We ran DFT (r2SCAN) on Ba$_2$MnRhO$_6$ in #225 and found that its avg. spin mag. moment per Mn (own + induced) is 5.3 μB.

When La$_8$P$_3$Te$_3$S in #166 is calculated with r2SCAN+rVV10, the shear modulus μ is 34.5 GPa, the elastic modulus is 87.5 GPa, the Poisson's ratio σ is 0.27, the crystal density is 5.68 g cm⁻³, the B is 63.1 GPa and the A$_U$ is 1.6.

We ran r2SCAN + SOC on OsOF$_4$ in #19 and found that its spin splitting of the valence band is 14 meV, its spin-splitting parameter α of the valence band is 0.07 eV Å, its conduction-electron spin splitting is 15 meV and its spin-splitting coefficient α$_{CB}$ is 0.07 eV Å.

We ran DFT (r2SCAN) on TaMoRh6 in P4/mmm and found that its real relative permittivity (n² − k²) at 633 nm is 4.4 and its ε$_2$ at 633 nm is 49.

When SrMg$_8$Ga$_4$ in #139 is calculated with DFT (r2SCAN), the imaginary dielectric function ε$_2$ (interband only) at 3 eV is 9.2 and the imaginary dielectric function ε$_2$ (interband only) at 5 eV is 2.2.

We ran DFT (r2SCAN) on La$_2$CoCuC in #123 and found that its spectral extent of optical hyperbolicity is 0.00 eV and its ⟨ε$_2$^inter⟩ (800–2500 nm) is 28.

We ran DFT (r2SCAN) on Zr$_5$Pt$_3$ in #193 and found that its CIE L* is 78, its color coordinate a* is -4, its CIELAB b* is 6 and its metric chroma C*$_{ab}$ is 7.

When NiGeAs$_4$ in #14 is calculated with DFT (r2SCAN), the atomic volume is 18.0 Å3/atom.

When RbKNpBr$_6$ in #163 is calculated with r2SCAN+rVV10, the atomic volume is 40.0 Å3/atom.

We ran DFT (r2SCAN) on La$_2$Cu$_7$In$_3$ in #10 and found that its plasma energy is 4.33 eV, its rms band velocity at the Fermi level is 5.36 ×10⁵ m/s, its ρ·λ is 14.9 ×10⁻¹⁶ Ω m², its ω$_p$,min is 3.80 eV, its maximum plasma frequency is 4.81 eV and its ρ$_{0λ}$ along the best axis is 12.3 ×10⁻¹⁶ Ω m².

When LaRhGa$_3$ in #63 is calculated with DFT (r2SCAN), the La 5d PDOS per atom integrated over occupied states is 2.1, the DOS-weighted average of E − E$_F$ over occupied La 5d states is -2.48 eV, the La 4f PDOS per atom integrated over occupied states is 0.2, the DOS-weighted average of E − E$_F$ over occupied La 4f states is -1.72 eV, the Rh 4d PDOS per atom integrated over occupied states is 8.4 and the DOS-weighted average of E − E$_F$ over occupied Rh 4d states is -2.42 eV.

We ran DFT (r2SCAN) on Sc$_3$Mg$_{12}$Ag in #123 and found that its N_3d(E$_F$) of Sc in states/(eV·Sc atom) is 1.52 and its N_4d(E$_F$) of Ag in states/(eV·Ag atom) is 0.032.

When Cd$_2$InBi$_5$ in #8 is calculated with r2SCAN+rVV10, the Cd 4d PDOS per atom integrated over occupied states is 10, the DOS-weighted average of E − E$_F$ over occupied Cd 4d states is -9.24 eV, the In 5s PDOS per atom integrated over occupied states is 1.6, the DOS-weighted average of E − E$_F$ over occupied In 5s states is -4.53 eV, the In 5p PDOS per atom integrated over occupied states is 1.8 and the Bi 6s PDOS per atom integrated over occupied states is 1.9.

We ran DFT (r2SCAN) on Zr8C3N4 in C2/m and found that its elastic stiffness C46 is 0.7 GPa.

When NaTlAu$_2$Te$_2$ in #164 is calculated with r2SCAN+rVV10, the Tl 6s PDOS per atom integrated over occupied states is 2.0, the DOS-weighted average of E − E$_F$ over occupied Tl 6s states is -5.55 eV, the Tl 6p PDOS per atom integrated over occupied states is 1.1, the Au 5d PDOS per atom integrated over occupied states is 9.7, the DOS-weighted average of E − E$_F$ over occupied Au 5d states is -4.57 eV and the Te 5s PDOS per atom integrated over occupied states is 1.8.

When Ti3CrNi12 in P4/mmm is calculated with DFT (r2SCAN), the magnetic moment per atom is 0.16 μB/atom.

We ran DFT (r2SCAN) on MnAu$_4$Sn in #123 and found that its shear modulus μ is 23.9 GPa, its elastic modulus is 67.1 GPa, its Poisson's ratio σ is 0.40, its crystal density is 14.4 g cm⁻³, its B is 113 GPa and its A$_U$ is 2.5.

When NiPt$_4$Au in #123 is calculated with DFT (r2SCAN), the density of electronic states at ε$_F$ is 0.65 per eV per atom.

When Rh$_2$ZnGe in #225 is calculated with DFT (r2SCAN), the imaginary dielectric function ε$_2$ (interband only) at 3 eV is 12 and the imaginary dielectric function ε$_2$ (interband only) at 5 eV is 5.8.

We ran DFT (r2SCAN) on ScAgAl in #189 and found that its maximum ρλ over the transport axes is 113 ×10⁻¹⁶ Ω m².

When Y2CoGe4 in Amm2 is calculated with DFT (r2SCAN), the Y 4d PDOS per atom integrated over occupied states is 2.2, the DOS-weighted average of E − E$_F$ over occupied Y 4d states is -2.66 eV, the Co 3d PDOS per atom integrated over occupied states is 8.0, the DOS-weighted average of E − E$_F$ over occupied Co 3d states is -1.83 eV, the Ge 4s PDOS per atom integrated over occupied states is 1.4 and the DOS-weighted average of E − E$_F$ over occupied Ge 4s states is -8.75 eV.

When Y$_2$AgGe$_2$ in #127 is calculated with DFT (r2SCAN), the magnitude of e²qQ/h at the Ge site is 57.5 MHz and the frequency of the uppermost Ge NQR line is 9.57 MHz.

We ran hybrid DFT (HSE06) on C$_{14}$H$_{19}$NO$_5$S in #4 and found that its calculated smallest direct gap is 5.60 eV and its calculated energy gap including spin-orbit interaction is 5.59 eV.

We ran DFT (r2SCAN) on YHgTl in #164 and found that its wavelength at the reflectance minimum is 410 nm and its reflectance at the dip is 54 %.

When Nb$_2$VAlB$_8$ in #191 is calculated with DFT (r2SCAN), the density of electronic states at ε$_F$ is 0.29 per eV per atom.

We ran DFT (r2SCAN) on LaCo$_2$Cu in #59 and found that its ⟨V$_{Bader}$⟩(La) is 24.2 Å^3, its ⟨V$_{Bader}$⟩(Co) is 15.8 Å^3 and its ⟨V$_{Bader}$⟩(Cu) is 17.0 Å^3.

When ZrVSi$_2$O$_7$ in #5 is calculated with r2SCAN+U, the Pugh's ratio B/G is 2.15, the compressional wave velocity is 8.01 km s⁻¹, the shear-wave speed c$_s$ is 4.29 km s⁻¹, the mean sound velocity v$_m$ is 4.79 km s⁻¹, the Debye temperature (Θ$_D$) is 628 K and the minimum lattice thermal conductivity is 1.8 W/mK.

We ran DFT (r2SCAN) on Zr2Ta in Cm and found that its spectral extent of optical hyperbolicity is 0.00 eV and its ⟨ε$_2$^inter⟩ (800–2500 nm) is 61.

We ran r2SCAN+U on Mn4O7F in Pc and found that its saturation magnetization is 1.31 T and its spin polarization at the Fermi level is 100 %.

When Ba$_2$Pd$_5$As$_3$ in #72 is calculated with DFT (r2SCAN), the As 4p PDOS per atom integrated over occupied states is 3.8 and the DOS-weighted average of E − E$_F$ over occupied As 4p states is -3.43 eV.

We ran DFT (r2SCAN) on CuBe$_2$GaS$_4$ in #121 and found that its Cu 3d PDOS per atom integrated over occupied states is 9.8, its band center ε_3d − E$_{VBM}$ of occupied Cu states is -1.42 eV, its Ga 4s PDOS per atom integrated over occupied states is 1.0, its band center ε_4s − E$_{VBM}$ of occupied Ga states is -8.16 eV, its Ga 4p PDOS per atom integrated over occupied states is 1.7 and its S 3p PDOS per atom integrated over occupied states is 4.6.

When scolecite (CaAl$_2$Si$_3$O$_{10}$·3H$_2$O) is calculated with DFT (r2SCAN), the formation energy relative to the convex hull is 8 meV atom⁻¹, the cohesion energy is 5.40 eV atom⁻¹ and the crystal density is 2.29 g cm⁻³. Measurements on it find a density of 2.27 g/cm³ (scolecite, calculated from X-ray cell and analysis).